Calculated properties

Within DFT-r2SCAN, interstitial Au (Auᵢ) in beta-Si₃N₄ (global-minimum configuration found for each charge state) (remark: the supercell may bias an open shell's anisotropy; not checked against measurements) is found to have a slope of the defect formation energy versus biaxial strain in the (001) plane (tensile positive) for charge state 0 of -185 meV/% and a strain derivative of the defect formation energy under uniaxial tension along [100], charge state 0 of -53 meV/%.

Within DFT-HSE06, interstitial N in alpha-quartz SiO2 (P3221) (in its lowest form at each charge) (remark: the supercell may bias an open shell's anisotropy; not checked against measurements) is found to have a slope of the defect formation energy versus biaxial strain in the (001) plane (tensile positive) for charge state 0 of -43 meV/%, a dE_f/dε for uniaxial stress ∥ [100] (ε > 0 in tension, q = 0, min. over orientations) of -35 meV/% and a strain derivative of the defect formation energy for uniaxial stress along [100] (tensile strain positive), charge state 0, maximum over defect orientations of -5 meV/%.

Substitutional Hf on the Y site (Hf_{Y}) in cubic Y₂O₃ (global-minimum configuration found for each charge state) was studied in DFT-r2SCAN (remark: the supercell may bias an open shell's anisotropy; not checked against measurements), where its biaxial strain coefficient of the defect formation energy ((001) plane, tensile positive), lowest value over all orientations, charge state 0 equals 44 meV/%, its upper bound over defect orientations of the formation energy change per unit tensile biaxial strain in the (001) plane, defect charge 0 equals 54 meV/%, its dE_f/dε for uniaxial stress ∥ [110] (ε > 0 in tension, q = 0, min. over orientations) equals 0 meV/% and its strain derivative of the defect formation energy for uniaxial stress along [110] (tensile strain positive), charge state 0, maximum over defect orientations equals 41 meV/%.

Within DFT-r2SCAN, Li on Ga's site next to N on O's site in β-Ga2O3 (C2/m) (in its lowest form at each charge) (remark: the supercell may bias an open shell's anisotropy; not checked against measurements) is found to have a dΔE_f/dε for (001) in-plane biaxial strain (positive in tension), q = +1, εF = 0 at the VBM of -61 meV/% and a strain derivative of the defect formation energy under uniaxial tension along [100], charge state +1, Fermi level at the VBM of -21 meV/%.

Within DD-r2SCAN, substitutional N on the O site (N_{O}) in indium gallium zinc oxide (InGaZnO₄) (P2/m) (chemically ordered cations, lowest-energy relaxed structure in each charge state) (remark: the supercell may bias an open shell's anisotropy; not checked against measurements) is found to have a slope of the defect formation energy versus biaxial strain in the (001) plane (tensile positive) for charge state 0 of 5 meV/% and a strain derivative of the defect formation energy under uniaxial tension along [100], charge state 0 of 6 meV/%.

Substitutional Ni on the Al site (Ni_{Al}) in corundum (Al₂O₃) (global-minimum configuration found for each charge state) was studied in DD-r2SCAN (remark: the supercell may bias an open shell's anisotropy; not checked against measurements), where its slope of the defect formation energy versus biaxial strain in the (001) plane (tensile positive) for charge state 0 equals -34 meV/%, its dE_f/dε for uniaxial stress ∥ [100] (ε > 0 in tension, q = 0, min. over orientations) equals -43 meV/% and its strain derivative of the defect formation energy for uniaxial stress along [100] (tensile strain positive), charge state 0, maximum over defect orientations equals 12 meV/%.

Substitutional Rh on the Hf site (Rh_{Hf}) in m-HfO₂ (global-minimum configuration found for each charge state) was studied in DFT-HSE06 (remark: the supercell may bias an open shell's anisotropy; not checked against measurements), where its slope of the defect formation energy versus biaxial strain in the (001) plane (tensile positive) for charge state 0 equals 123 meV/% and its strain derivative of the defect formation energy under uniaxial tension along [100], charge state 0 equals 8 meV/%.

Substitutional Os on the Zr site (Os_{Zr}) in monoclinic ZrO₂ (global-minimum configuration found for each charge state) was studied in DFT-HSE06 (remark: the supercell may bias an open shell's anisotropy; not checked against measurements), where its dΔE_f/dε for (001) in-plane biaxial strain (positive in tension), q = -1, εF = 0 at the VBM equals 13 meV/% and its strain derivative of the defect formation energy under uniaxial tension along [100], charge state -1, Fermi level at the VBM equals -41 meV/%.

Within DFT-r2SCAN, substitutional O on the F site (O_{F}) in fluorite CaF₂ (global-minimum configuration found for each charge state) (remark: the supercell may bias an open shell's anisotropy; not checked against measurements) is found to have a biaxial strain coefficient of the defect formation energy ((001) plane, tensile positive), lowest value over all orientations, charge state 0 of -65 meV/%, an upper bound over defect orientations of the formation energy change per unit tensile biaxial strain in the (001) plane, defect charge 0 of 6 meV/%, a dE_f/dε for uniaxial stress ∥ [110] (ε > 0 in tension, q = 0, min. over orientations) of -17 meV/% and a strain derivative of the defect formation energy for uniaxial stress along [110] (tensile strain positive), charge state 0, maximum over defect orientations of 2 meV/%.

C on O's site next to N on O's site in HfZrO4 (Pc) (an ordered alloy, in its lowest form at each charge) was studied in DFT-r2SCAN (remark: the supercell may bias an open shell's anisotropy; not checked against measurements), where its slope of the defect formation energy versus biaxial strain in the (001) plane (tensile positive) for charge state 0 equals -317 meV/% and its strain derivative of the defect formation energy under uniaxial tension along [100], charge state 0 equals -122 meV/%.

A pair made of substitutional F on the O site and the Mg vacancy (F_{O}–V_{Mg}) in periclase (MgO) (global-minimum configuration found for each charge state) was studied in HSEsol (remark: the supercell may bias an open shell's anisotropy; not checked against measurements), where its (dE_f/dε_∥)_min over orientations, (001) biaxial strain, tension positive, q = +1, EF = E_VBM equals -52 meV/%, its maximum dE_f/dε over defect orientations for biaxial tensile strain in the (001) plane, q = +1, EF at the VBM equals -18 meV/%, its dE_f/dε for uniaxial stress ∥ [110] (ε > 0 in tension, q = +1, EF = E_VBM, min. over orientations) equals -24 meV/% and its max ∂E_form/∂ε for [110] uniaxial stress, tension positive, maximum taken over orientations, charge state q = +1, εF = VBM equals -9 meV/%.

Within DFT-HSE06, F on O's site next to a vacancy of O in rutile GeO2 (P42/mnm) (in its lowest form at each charge) (remark: the supercell may bias an open shell's anisotropy; not checked against measurements) is found to have a slope of the defect formation energy versus biaxial strain in the (001) plane (tensile positive) for charge state 0 of -281 meV/% and a strain derivative of the defect formation energy under uniaxial tension along [100], charge state 0 of -77 meV/%.

Within DD-r2SCAN, a pair made of substitutional F on the O site and substitutional N on the O site (F_{O}–N_{O}) in bixbyite In₂O₃ (Ia3̄) (global-minimum configuration found for each charge state) (remark: the supercell may bias an open shell's anisotropy; not checked against measurements) is found to have a (dE_f/dε_∥)_min over orientations, (001) biaxial strain, tension positive, q = +1, EF = E_VBM of -73 meV/%, a maximum dE_f/dε over defect orientations for biaxial tensile strain in the (001) plane, q = +1, EF at the VBM of -29 meV/%, a dE_f/dε for uniaxial stress ∥ [110] (ε > 0 in tension, q = +1, EF = E_VBM, min. over orientations) of -52 meV/% and a max ∂E_form/∂ε for [110] uniaxial stress, tension positive, maximum taken over orientations, charge state q = +1, εF = VBM of 2 meV/%.

Within DFT-r2SCAN, substitutional Zn on the Si site (Zn_{Si}) in sinoite (Si₂N₂O) (global-minimum configuration found for each charge state) (remark: the supercell may bias an open shell's anisotropy; not checked against measurements) is found to have a slope of the defect formation energy versus biaxial strain in the (001) plane (tensile positive) for charge state 0 of -97 meV/% and a strain derivative of the defect formation energy under uniaxial tension along [100], charge state 0 of -67 meV/%.

A pair made of substitutional F on the O site and the Sn vacancy (F_{O}–V_{Sn}) in tetragonal rutile SnO₂ (global-minimum configuration found for each charge state) was studied in DD-r2SCAN (remark: the supercell may bias an open shell's anisotropy; not checked against measurements), where its dΔE_f/dε for (001) in-plane biaxial strain (positive in tension), q = -2, εF = 0 at the VBM equals -199 meV/%, its dE_f/dε for uniaxial stress ∥ [100] (ε > 0 in tension, q = -2, EF = E_VBM, min. over orientations) equals -51 meV/% and its max ∂E_form/∂ε for [100] uniaxial stress, tension positive, maximum taken over orientations, charge state q = -2, εF = VBM equals -28 meV/%.

Within DD-r2SCAN, a pair made of substitutional F on the O site and the O vacancy (F_{O}–V_{O}) in C-type Sc₂O₃ (global-minimum configuration found for each charge state) (remark: the supercell may bias an open shell's anisotropy; not checked against measurements) is found to have a biaxial strain coefficient of the defect formation energy ((001) plane, tensile positive), lowest value over all orientations, charge state 0 of -59 meV/%, an upper bound over defect orientations of the formation energy change per unit tensile biaxial strain in the (001) plane, defect charge 0 of 3 meV/%, a dE_f/dε for uniaxial stress ∥ [110] (ε > 0 in tension, q = 0, min. over orientations) of -31 meV/% and a strain derivative of the defect formation energy for uniaxial stress along [110] (tensile strain positive), charge state 0, maximum over defect orientations of 17 meV/%.

Substitutional N on the O site (N_{O}) in zircon-type ZrSiO₄ (global-minimum configuration found for each charge state) was studied in DFT-r2SCAN (remark: the supercell may bias an open shell's anisotropy; not checked against measurements), where its slope of the defect formation energy versus biaxial strain in the (001) plane (tensile positive) for charge state 0 equals -41 meV/%, its dE_f/dε for uniaxial stress ∥ [100] (ε > 0 in tension, q = 0, min. over orientations) equals -42 meV/% and its strain derivative of the defect formation energy for uniaxial stress along [100] (tensile strain positive), charge state 0, maximum over defect orientations equals 3 meV/%.

A vacancy of Cu next to a vacancy of Cu in Cu2O (Pn-3m) (in its lowest form at each charge) was studied in DFT-HSE06 (remark: the supercell may bias an open shell's anisotropy; not checked against measurements), where its biaxial strain coefficient of the defect formation energy ((001) plane, tensile positive), lowest value over all orientations, charge state 0 equals 24 meV/%, its upper bound over defect orientations of the formation energy change per unit tensile biaxial strain in the (001) plane, defect charge 0 equals 39 meV/%, its dE_f/dε for uniaxial stress ∥ [110] (ε > 0 in tension, q = 0, min. over orientations) equals -1 meV/% and its strain derivative of the defect formation energy for uniaxial stress along [110] (tensile strain positive), charge state 0, maximum over defect orientations equals 28 meV/%.

A pair made of the La vacancy and interstitial H (V_{La}–Hᵢ) in A-La₂O₃ (global-minimum configuration found for each charge state) was studied in DFT-HSE06 (remark: the pair may not be bound; not checked against measurements), where its dΔE_f/dε for (001) in-plane biaxial strain (positive in tension), q = -4, εF = 0 at the VBM equals -287 meV/%, its dE_f/dε for uniaxial stress ∥ [100] (ε > 0 in tension, q = -4, EF = E_VBM, min. over orientations) equals -53 meV/% and its max ∂E_form/∂ε for [100] uniaxial stress, tension positive, maximum taken over orientations, charge state q = -4, εF = VBM equals -41 meV/%.